DFT results

LC-ωPBE predicts that Cd2SnGeBr8 (P-1) (remark: doubtful: it includes the strain energy of another functional's geometry) has a mixing energy relative to CdGeBr4 and CdSnBr4 in the C2/m structure of 3.713 meV/atom.